Computed values

clean β-Ga₂O₃(010) surface, surface Ga atom (bonded to 3 O, and to N of the adsorbate; 0.2 Å below the adsorbate-free surface's top heavy atom) beside reacted trisilylamine (split into H8NSi3 (on Ga and O) and H (on Ga)), coverage 0.73 per nm²
functional: HSE06 ΔSCF on r²SCAN+rVV10 geometries
remark: its lab check passed, but had no case like this; the surface is metastable, as it has a lower form; its calibration, in a metal, may not carry over; other products may be lower
EB(Ga 2p3/2) (adsorbate-free surface E_vac = 0, calibrated to one experimental line): 1123.25 eV

bare GaAs(110) surface, surface Ga atom (bonded to 3 As, and to Si of the adsorbate; 0.2 Å below the adsorbate-free surface's top heavy atom) beside the adsorbed product of the step Si2Cl6 → SiCl3* + SiCl3* (SiCl3 = trichlorosilyl), coverage 0.74 per nm²
functional: HSE06 ΔSCF on r²SCAN+rVV10 geometries
remark: its lab check passed, but had no case like this; its calibration, in a metal, may not carry over; the product may have lower forms
EB(Ga 2p3/2) (adsorbate-free surface E_vac = 0, calibrated to one experimental line): 1121.89 eV

bare In0.5Ga0.5As(110), surface Ga atom (bonded to 3 As, and to C of the adsorbate; 0.7 Å below the adsorbate-free surface's top heavy atom) beside intact adsorbed CO, coverage 0.69 per nm²
functional: HSE06 ΔSCF on r²SCAN+rVV10 geometries
remark: its lab check passed, but had no case like this; the alloy is an ordered stand-in; its calibration, in a metal, may not carry over
EB(Ga 2p3/2) (adsorbate-free surface E_vac = 0, calibrated to one experimental line): 1122.07 eV

a-InGaZnO₄ with OH coverage of 6.9 nm⁻², surface Ga atom (bonded to 3 O, and to O of the adsorbate; 1.5 Å below the adsorbate-free surface's top heavy atom) beside the adsorbed product of the step O-SnBr3* + H2O → O-SnBr2(OH)* + HBr (earlier: SnBr4 binds at O-H and loses Br as HBr), coverage 0.86 per nm²
functional: HSE06 ΔSCF on r²SCAN+rVV10 geometries
remark: its lab check passed, but had no case like this; one small patch, and a learned potential made the glass; the surface is metastable, as it has a lower form; its calibration, in a metal, may not carry over; the product may have lower forms
EB(Ga 2p3/2) (adsorbate-free surface E_vac = 0, calibrated to one experimental line): 1122.66 eV

bare CoSi2(111), ending in a Si-Co-Si trilayer, Ga atom (in Cl2Ga; bonded to 2 Cl, and to Co and Si of the surface) of reacted GaCl3 (split into Cl2Ga (on Co and Si) and Cl (on Co and Si)), coverage 0.91 per nm²
functional: RPBE ΔSCF on r²SCAN+rVV10 geometries
remark: its lab check passed, but had no case like this; its calibration, in a metal, may not carry over; other products may be lower
Ga 2p3/2 core-level binding energy (CLBE, Fermi-level reference, aligned to one measured peak): 1117.22 eV

bare m-HfO₂(001) surface, Ga atom (bonded to 3 C, and to O of the surface) of intact adsorbed GaEt3, coverage 0.95 per nm²
functional: HSE06 ΔSCF on r²SCAN+rVV10 geometries
remark: its lab check passed, but had no case like this; the surface is metastable, as it has a lower form; its calibration, in a metal, may not carry over
EB(Ga 2p3/2) (adsorbate-free surface E_vac = 0, calibrated to one experimental line): 1121.90 eV

SiO₂(101) (α-cristobalite, OSiMe3: 2.4 nm⁻², OH: 2.4 nm⁻²), Ga atom (bonded to 3 Cl, and to O of the surface) of intact adsorbed GaCl3, coverage 0.61 per nm²
functional: HSE06 ΔSCF on r²SCAN+rVV10 geometries
remark: its lab check passed, but had no case like this; one of several forms of this termination; its calibration, in a metal, may not carry over
EB(Ga 2p3/2) (adsorbate-free surface E_vac = 0, calibrated to one experimental line): 1123.98 eV

GaN(10-10), with one NH2 on each top Ga and one H on each top N, Ga atom (in CH5GaN; bonded to N and C, and to 2 N of the surface) of the adsorbed product of the step N-GaMe2* + NH3 → N-GaMe(NH2)* + CH4 (earlier: GaMe3 binds at N-H and loses Me as CH4), coverage 1.01 per nm²
functional: HSE06 ΔSCF on r²SCAN+rVV10 geometries
remark: its lab check passed, but had no case like this; its calibration, in a metal, may not carry over; the product may have lower forms
EB(Ga 2p3/2) (adsorbate-free surface E_vac = 0, calibrated to one experimental line): 1121.15 eV